{"formula": "4H-SiC", "sg": "P6_3mc, hexagonal", "case": "Y-on-C substitution, 4H polytype, C k site, charge state +3, off-site Y resembling an interstitial-vacancy pair, free-carrier scattering neglected, defect concentration 1×10²⁰ cm⁻³, directionally averaged", "xc": "r2SCAN + T-matrix and Boltzmann transport", "remark": "this method missed its lab check on dopants that give free carriers; the defect's scattering is probably a little low", "reduction of the lattice thermal conductivity at 300 K [%]": 71, "added thermal resistivity at 300 K [m K/kW]": 5.7}
{"formula": "corundum (Al2O3)", "case": "Mn-on-Al substitution, 1 × 10^20 defects per cm^3, each with charge -1 and 5 unpaired electrons, no scattering by free carriers, mean over crystal directions", "xc": "HSE06 (partly with r2SCAN force constants) + T-matrix and Boltzmann transport", "remark": "the same calculation in r2SCAN missed its lab check on dopants that give free carriers; the defect's scattering is probably a little low; leaves out scattering by the defect's spin or reorientation", "reduction of the lattice thermal conductivity at 300 K [%]": 17, "added thermal resistivity at 300 K [m K/kW]": 5.7}
{"formula": "MgO", "sg": "Fm-3m", "case": "Be on Mg's site, neutral, Be relaxed off the site, 1e20 defects/cm³", "xc": "HSE06 (partly with r2SCAN force constants) + T-matrix and Boltzmann transport", "remark": "the same calculation in r2SCAN missed its lab check", "reduction of the lattice thermal conductivity at 300 K [%]": 19, "added thermal resistivity at 300 K [m K/kW]": 4.3}
{"formula": "zinc indium gallium oxide ZnInGaO4", "sg": "R3m, rhombohedral", "case": "In vacancy, ordered host, defect charge -3, defect density 1E20/cm³, carrier scattering of phonons omitted, direction-averaged", "xc": "r2SCAN + T-matrix and Boltzmann transport", "remark": "this method missed its lab check on dopants that give free carriers; the defect's scattering is probably a little low; the real, disordered material conducts heat much less well; probably a little high, from the phonon mesh; a lower structure may have been missed; this charge state may not be the stable one", "reduction of the lattice thermal conductivity at 300 K [%]": 33, "added thermal resistivity at 300 K [m K/kW]": 20}
{"formula": "zinc-blende BP", "case": "As interstitial defect, defect charge -1, concentration 1e20 cm⁻³, carrier-phonon scattering not included", "xc": "PBEsol (partly with r2SCAN force constants) + T-matrix and Boltzmann transport", "remark": "the same calculation in r2SCAN missed its lab check on dopants that give free carriers; from a small supercell, whose images affect the defect strongly", "reduction of the lattice thermal conductivity at 300 K [%]": 74, "added thermal resistivity at 300 K [m K/kW]": 5.8}
{"formula": "zinc-blende GeSi", "sg": "F-43m, cubic", "case": "Zn-on-Ge substitution, ordered approximant, net defect charge -2 e, 1×10²⁶ defects/m³, e-ph scattering omitted", "xc": "PBEsol (partly with r2SCAN force constants) + T-matrix and Boltzmann transport", "remark": "the same calculation in r2SCAN missed its lab check on dopants that give free carriers; the real, disordered material conducts heat much less well", "reduction of the lattice thermal conductivity at 300 K [%]": 31, "added thermal resistivity at 300 K [m K/kW]": 4.1}
{"formula": "zinc-blende GaAs", "sg": "F-43m", "case": "Se on As's site, charge +1, no free-carrier scattering, 1e20 defects/cm³", "xc": "r2SCAN + T-matrix and Boltzmann transport", "remark": "this method missed its lab check on dopants that give free carriers; the defect's scattering is probably a little low", "reduction of the lattice thermal conductivity at 300 K [%]": 10, "added thermal resistivity at 300 K [m K/kW]": 2.6}
{"formula": "wurtzite ZnO", "sg": "P63mc", "case": "vacancy on Zn's site, charge -2, no free-carrier scattering, 1e20 defects/cm³, averaged over directions", "xc": "r2SCAN + T-matrix and Boltzmann transport", "remark": "this method missed its lab check on dopants that give free carriers; the defect's scattering is probably a little low; a lower structure may have been missed; this charge state may not be the stable one; rough, as an atom is too loosely held to be harmonic", "reduction of the lattice thermal conductivity at 300 K [%]": 53, "added thermal resistivity at 300 K [m K/kW]": 24}
{"formula": "diamond cubic Si", "sg": "Fd-3m", "case": "Te on Si's site, charge +2, no free-carrier scattering, 1e20 defects/cm³", "xc": "r2SCAN + T-matrix and Boltzmann transport", "remark": "this method missed its lab check on dopants that give free carriers", "reduction of the lattice thermal conductivity at 300 K [%]": 58, "added thermal resistivity at 300 K [m K/kW]": 8.4}
{"formula": "diamond (C)", "case": "Mo substitutional, charge q = 0, 2S = 2, n_def = 1×10²⁰ cm⁻³", "xc": "PBEsol (partly with r2SCAN force constants) + T-matrix and Boltzmann transport", "remark": "the same calculation in r2SCAN missed its lab check; leaves out scattering by the defect's spin or reorientation; from a small supercell, whose images affect the defect strongly", "reduction of the lattice thermal conductivity at 300 K [%]": 80, "added thermal resistivity at 300 K [m K/kW]": 1.7}
{"formula": "cubic BAs", "sg": "F-43m", "case": "interstitial Ta, charge +1, no free-carrier scattering, 1e20 defects/cm³", "xc": "HSE06 (partly with r2SCAN force constants) + T-matrix and Boltzmann transport", "remark": "the same calculation in r2SCAN missed its lab check on dopants that give free carriers; from a small supercell, whose images affect the defect strongly", "reduction of the lattice thermal conductivity at 300 K [%]": 96, "added thermal resistivity at 300 K [m K/kW]": 15}
{"formula": "wurtzite InN", "sg": "P63mc", "case": "Mg on In's site, charge -1, no free-carrier scattering, 1e20 defects/cm³, averaged over directions", "xc": "r2SCAN + T-matrix and Boltzmann transport", "remark": "this method missed its lab check on dopants that give free carriers; the defect's scattering is probably a little low", "reduction of the lattice thermal conductivity at 300 K [%]": 43, "added thermal resistivity at 300 K [m K/kW]": 6.4}
{"formula": "diamond-cubic Ge", "case": "Li substitutional, q = -3, Li relaxed into a vacancy–Li_i-like complex, phonon–electron scattering omitted, n_def = 1 × 10^20 cm^-3", "xc": "r2SCAN + T-matrix and Boltzmann transport", "remark": "this method missed its lab check on dopants that give free carriers; rough, as its electronic state depends on the k-points; rough, as an atom is too loosely held to be harmonic; sensitive to a small gap between the defect's levels", "reduction of the lattice thermal conductivity at 300 K [%]": 64, "added thermal resistivity at 300 K [m K/kW]": 29}
{"formula": "c-BN", "case": "As interstitial defect, defect charge +3, concentration 1e20 cm⁻³, carrier-phonon scattering not included", "xc": "HSE06 (partly with r2SCAN force constants) + T-matrix and Boltzmann transport", "remark": "the same calculation in r2SCAN missed its lab check on dopants that give free carriers; the defect's scattering is probably a little low", "reduction of the lattice thermal conductivity at 300 K [%]": 73, "added thermal resistivity at 300 K [m K/kW]": 3.1}
{"formula": "zinc-blende AlAs", "sg": "F-43m", "case": "Ru on Al's site, charge +1, no free-carrier scattering, 1e20 defects/cm³", "xc": "r2SCAN + T-matrix and Boltzmann transport", "remark": "this method missed its lab check on dopants that give free carriers; the defect's scattering is probably a little low", "reduction of the lattice thermal conductivity at 300 K [%]": 55, "added thermal resistivity at 300 K [m K/kW]": 12}
{"formula": "zinc-blende InP", "sg": "F-43m, cubic", "case": "N-on-P substitution, 1 × 10²⁰ neutral defects per cubic centimeter", "xc": "r2SCAN + T-matrix and Boltzmann transport", "remark": "this method missed its lab check", "reduction of the lattice thermal conductivity at 300 K [%]": 36, "added thermal resistivity at 300 K [m K/kW]": 8.6}
{"formula": "beta-Si3N4", "case": "P-on-Si substitution, q = +1, defect density 1×10²⁰ cm⁻³, without phonon-carrier scattering, orientational average", "xc": "HSE06 (partly with r2SCAN force constants) + T-matrix and Boltzmann transport", "remark": "the same calculation in r2SCAN missed its lab check on dopants that give free carriers; the defect's scattering is probably a little low; this method makes the pure crystal's conductivity far too high; a defect's relative effect may be much too large", "reduction of the lattice thermal conductivity at 300 K [%]": 8.5}
{"formula": "w-AlN", "case": "As-on-Al substitution, off-centre As configuration, q = -2, n_def = 1 × 10^20 cm^-3, phonon–electron scattering omitted, directional avg.", "xc": "HSE06 (partly with r2SCAN force constants) + T-matrix and Boltzmann transport", "remark": "the same calculation in r2SCAN missed its lab check on dopants that give free carriers; the defect's scattering is probably a little low; from a small supercell, whose images affect the defect strongly", "reduction of the lattice thermal conductivity at 300 K [%]": 73, "added thermal resistivity at 300 K [m K/kW]": 7.9}
{"formula": "cubic GaSb", "case": "Si-on-Sb substitution, defect charge -1, concentration 1e20 cm⁻³, carrier-phonon scattering not included", "xc": "r2SCAN + T-matrix and Boltzmann transport", "remark": "this method missed its lab check on dopants that give free carriers; the defect's scattering is probably a little low", "reduction of the lattice thermal conductivity at 300 K [%]": 27, "added thermal resistivity at 300 K [m K/kW]": 10}
{"formula": "rutile SnO2", "case": "N-on-O substitution, neutral defect, S = 1/2, concentration 1 × 10²⁰ cm⁻³, directionally averaged", "xc": "r2SCAN + T-matrix and Boltzmann transport", "remark": "this method missed its lab check; leaves out scattering by the defect's spin or reorientation", "reduction of the lattice thermal conductivity at 300 K [%]": 3.3, "added thermal resistivity at 300 K [m K/kW]": 0.72}